First-principles data

* simple cubic elemental silicon, -1% equibiaxial strain in (111): GFN1-xTB (tight binding) electronic DOS in a window of about ±0.2 eV centered on the Fermi energy 0.616 states/eV per atom, Fermi velocity averaged over the Fermi surface 8.125 10⁵ m/s, strain energy Es 2.220 meV/atom, half-trace of the in-plane stress tensor (compression negative) -2.076 GPa
* NiSi (nickel monosilicide) (space group Pmmn): GGA-PBE electronic DOS in a window of about ±0.2 eV centered on the Fermi energy 0.274 states/eV per atom, Fermi velocity averaged over the Fermi surface 5.870 10⁵ m/s
* ScSn₃Si₄ (scandium tin silicide) (space group Pm3̄m), +1.5% equibiaxial strain in (001): GGA-PBEsol electronic DOS in a window of about ±0.2 eV centered on the Fermi energy 0.593 states/eV per atom, strain energy Es 4.869 meV/atom, half-trace of the in-plane stress tensor (compression negative) 2.318 GPa
* Hf₃Zr₃Al₂N₂ (hafnium zirconium aluminum nitride) (space group Amm2): DFT-LDA electronic DOS in a window of about ±0.2 eV centered on the Fermi energy 0.537 states/eV per atom
* AuSn₂Sb₂ (gold tin antimonide) (space group Aea2), +2% equibiaxial strain in (001): revPBE (remark: doubtful) electronic DOS in a window of about ±0.2 eV centered on the Fermi energy 0.478 states/eV per atom
* HfTa₂W₂C₅ (hafnium tantalum tungsten carbide) (space group Imm2), +1.2% [010] uniaxial strain: GGA-PBEsol electronic DOS in a window of about ±0.2 eV centered on the Fermi energy 0.400 states/eV per atom, strain energy Es 3.005 meV/atom, uniaxial tensile stress (negative in compression) 7.383 GPa
* BaPbO₂S (space group P4/mmm): r²SCAN (remark: doubtful) electronic DOS in a window of about ±0.2 eV centered on the Fermi energy 0.239 states/eV per atom
* Ba₂RuSnO₆ (barium ruthenium tin oxide) (space group Fm3̄m): WC electronic DOS in a window of about ±0.2 eV centered on the Fermi energy 0.451 states/eV per atom, spin polarisation of the electronic states near the Fermi level -90.32 %, largest local spin magnetic moment μ_spin 1.403 μB
* Zn2PbSn (space group Pm), +2% biaxial strain in the (001) plane: GGA-PBEsol electronic DOS in a window of about ±0.2 eV centered on the Fermi energy 0.414 states/eV per atom, Fermi velocity averaged over the Fermi surface 10.66 10⁵ m/s
* WMoSi₄ (tungsten molybdenum silicide) (space group C2/m), (001) plane strained biaxially by -4.5%, remaining dimensions unchanged: GGA-PBE electronic DOS in a window of about ±0.2 eV centered on the Fermi energy 0.089 states/eV per atom
* PtCo₃Ge₂Si₂ (space group Pm): TPSS electronic DOS in a window of about ±0.2 eV centered on the Fermi energy 0.388 states/eV per atom
* ReC₂ (rhenium carbide) (space group P6₃/mmc), lattice fixed to that of ReB₂: DFT-LDA electronic DOS in a window of about ±0.2 eV centered on the Fermi energy 0.573 states/eV per atom
* simple cubic elemental antimony: r2SCAN+D3(BJ) electronic DOS in a window of about ±0.2 eV centered on the Fermi energy 0.442 states/eV per atom, Fermi velocity averaged over the Fermi surface 16.52 10⁵ m/s
* Sn₂Si₃C₄Ge (space group R3m): rev-vdW-DF2 electronic DOS in a window of about ±0.2 eV centered on the Fermi energy 0.189 states/eV per atom
* Cr₂SbTe (space group P6̄m2), -2.4% equibiaxial strain in (0001): r2SCAN+rVV10 electronic DOS in a window of about ±0.2 eV centered on the Fermi energy 0.298 states/eV per atom, Fermi velocity averaged over the Fermi surface 4.309 10⁵ m/s, spin polarisation of the electronic states near the Fermi level 88.55 %, largest local spin magnetic moment μ_spin 3.629 μB, strain energy Es 10.32 meV/atom, half-trace of the in-plane stress tensor (compression negative) -3.075 GPa
* WNb₃C₂N₂ (space group Pm): GGA-PBE electronic DOS in a window of about ±0.2 eV centered on the Fermi energy 0.384 states/eV per atom